Simulation summary

(101) face of alpha-cristobalite SiO2 carrying 4.9 hydroxyls per square nanometre as single silanols, O atom (in C3H10HfNO2; bonded to H and Hf; accepting an H bond from O; one of 2 alike) of the adsorbed product of the step O-Hf(NEtMe)2(OH)* + H2O → O-Hf(NEtMe)(OH)2* + HNEtMe (earlier: Hf(NEtMe)4 binds at O-H and loses NEtMe as HNEtMe, then H2O replaces the grafted group's NEtMe with OH, releasing HNEtMe), surface coverage 0.61 nm⁻²
functional: r2SCAN+rVV10
remark: the product may have lower forms
length of the O–H bond: 0.96 Å
length of the O–Hf bond: 2.03 Å
d(H···A) of the H-bond accepted from O: 1.80 Å
perpendicular height above the outermost heavy atom of the adsorbate-free substrate: 1.4 Å

non-crystalline Al2O3 carrying 7.2 OH per nm² of surface, surface O atom (bonded to H and 2 Al, and to Mg of the adsorbate; donating an H bond to O; 1.3 Å below the adsorbate-free surface's top heavy atom) beside intact adsorbed MgCp2, surface coverage 0.90 nm⁻²
functional: r2SCAN+rVV10
remark: one small patch, and a learned potential made the glass; the surface is metastable, as it has a lower form; partly dissociated, with a bond stretched by over 18%; a bond of the surface opens
length of the O–H bond: 0.99 Å
minimum bond distance r_min(O–Al): 1.88 Å
largest bond length d(O–Al): 1.93 Å
bond length between surface O and adsorbate Mg: 2.19 Å
H···O distance as donor D in D–H···O: 1.83 Å

bare TiN(100), O atom (in OH; bonded to H, and to Ti of the surface; donating an H bond to O) of reacted MeSO3H (split into CH3O2S (on Ti) and OH (on Ti)), coverage 0.86 per nm²
functional: r2SCAN+rVV10
remark: other products may be lower
length of the O–H bond: 0.97 Å
bond length between adsorbate O and surface Ti: 1.84 Å
H···O distance as donor D in D–H···O: 2.09 Å
perpendicular height above the outermost heavy atom of the adsorbate-free substrate: 2.0 Å

non-crystalline HfO2 carrying 6.7 OH per nm² of surface, surface O atom (bonded to H and Hf, and to Al of the adsorbate; donating an H bond to O; 1.1 Å below the adsorbate-free surface's top heavy atom) beside intact adsorbed AlMe2Cl, surface coverage 0.84 nm⁻²
functional: r2SCAN+rVV10
remark: one small patch, and a learned potential made the glass
length of the O–H bond: 1.00 Å
length of the O–Hf bond: 2.09 Å
bond length between surface O and adsorbate Al: 1.83 Å
H···O distance as donor D in D–H···O: 1.72 Å

4H-SiC(0001):OH (all top Si atoms singly terminated), surface O atom (bonded to H and Si, and to B of the adsorbate; donating an H bond to O; level with the adsorbate-free surface's top heavy atom) beside intact adsorbed BF3, surface coverage 1.02 nm⁻²
functional: r2SCAN+rVV10
remark: an idealized termination
length of the O–H bond: 1.02 Å
length of the O–Si bond: 1.72 Å
bond length between surface O and adsorbate B: 1.63 Å
H···O distance as donor D in D–H···O: 1.61 Å

bare Si(100) slab with p(2×2) dimer buckling, O atom (bonded to H and O) of intact adsorbed H2O2, surface coverage 0.85 nm⁻²
functional: r2SCAN+rVV10
remark: at best metastable, as a reacted form is lower
length of the O–H bond: 1.00 Å
interatomic distance between bonded O atoms: 1.46 Å
perpendicular height above the outermost heavy atom of the adsorbate-free substrate: 2.3 Å

non-crystalline InGaZnO4 carrying 6.9 OH per nm² of surface, surface O atom (bonded to H and Ga, and to W of the adsorbate; donating an H bond to O; 1.4 Å below the adsorbate-free surface's top heavy atom) beside the adsorbed product of the step O-H* + WF6 → O-WF5* + HF, surface coverage 0.86 nm⁻²
functional: r2SCAN+rVV10
remark: one small patch, and a learned potential made the glass; the surface is metastable, as it has a lower form; the product may have lower forms
length of the O–H bond: 0.97 Å
length of the O–Ga bond: 1.97 Å
bond length between surface O and adsorbate W: 2.05 Å
H···O distance as donor D in D–H···O: 2.25 Å

monoclinic ZrO2(-111) hydroxylated to 4.5 bridged OH groups/nm², surface O atom (bonded to H and Zr, and to Si of the adsorbate; donating an H bond to Cl; 0.5 Å above the adsorbate-free surface's top heavy atom) beside reacted SiMe3Cl (split into C3H9Si (on O) and Cl (on Zr)), surface coverage 0.75 nm⁻²
functional: r2SCAN+rVV10
remark: other products may be lower
length of the O–H bond: 1.00 Å
length of the O–Zr bond: 2.27 Å
bond length between surface O and adsorbate Si: 1.70 Å
H···Cl distance as donor D in D–H···Cl: 1.99 Å

adsorbate-free Ir (111) facet, O atom (bonded to H and C) of intact adsorbed HCOOH, surface coverage 0.98 nm⁻²
functional: r2SCAN+rVV10
length of the O–H bond: 1.01 Å
length of the O–C bond: 1.29 Å
perpendicular height above the outermost heavy atom of the adsorbate-free substrate: 3.0 Å

adsorbate-free Mo (110) facet, O atom (in OH; bonded to H, and to 3 Mo of the surface) of reacted H2O (split into OH (on Mo) and H (on Mo)), surface coverage 0.89 nm⁻²
functional: r2SCAN+rVV10
remark: other products may be lower
length of the O–H bond: 0.96 Å
shortest O–Mo_surf bond distance: 2.12 Å
longest O–Mo bond length to the surface: 2.23 Å
perpendicular height above the outermost heavy atom of the adsorbate-free substrate: 1.4 Å

hydroxyl-terminated wurtzite ZnO(0001) with bridging OH at a surface density of 5.6 nm⁻², surface O atom (bonded to H and Zn, and to Sn of the adsorbate; donating an H bond to O; 0.5 Å above the adsorbate-free surface's top heavy atom) beside the adsorbed product of the step O-H* + Sn(NMe2)4 → O-Sn(NMe2)3* + HNMe2, surface coverage 0.92 nm⁻²
functional: r2SCAN+rVV10
remark: the slab has an unscreened polarization field; the product may have lower forms
length of the O–H bond: 0.98 Å
length of the O–Zn bond: 2.01 Å
bond length between surface O and adsorbate Sn: 2.05 Å
H···O distance as donor D in D–H···O: 1.78 Å

bare anatase TiO2(101), surface O atom (bonded to H and 2 Ti; level with the adsorbate-free surface's top heavy atom) beside reacted hexafluoroacetylacetone (enol) (split into C5HF6O2 (on Ti) and H (on O)), coverage 0.86 per nm²
functional: r2SCAN+rVV10
remark: other products may be lower
length of the O–H bond: 0.97 Å
minimum bond distance r_min(O–Ti): 1.97 Å
largest bond length d(O–Ti): 2.09 Å